compound & system & theory & remark & result \\
\hline
bare Ge(100) in the p(2×2) buckled-dimer reconstruction & Sn atom (in C6H18N3Sn; bonded to 3 N, and to Ge of the surface) of the adsorbed product of the step Sn(NMe2)4 → Sn(NMe2)3* + NMe2*, adsorbed at a surface density of 0.78 × 10¹⁴ per cm² & r²SCAN ΔSCF on r²SCAN+rVV10 geometries & not checked against measurements; the product may have lower forms; less sure, as electrons probably drifted into a level that the hole pulls down & Sn 3d5/2 core-level binding-energy shift relative to Sn with 4 N neighbours in gaseous TDMASn 0.06 eV; final-state (screening) part of the Sn 3d5/2 shift (relative to Sn bonded to 4 N in gaseous Sn(NMe2)4) -2.20 eV \\
pristine Cu(100) & Sn atom (in C6H18N3Sn; bonded to 3 N, and to 2 Cu of the surface) of reacted Sn(NMe2)4 (split into C6H18N3Sn (on Cu) and C2H6N (on Cu)), adsorbed at a surface density of 0.99 × 10¹⁴ per cm² & PBEsol ΔSCF on r²SCAN+rVV10 geometries & not checked against measurements; other products may be lower & core-level Sn 3d5/2 binding-energy shift (relative to Sn bonded to 4 N in gaseous Sn(NMe2)4, after adding the adsorbate-free surface's work function) -1.32 eV \\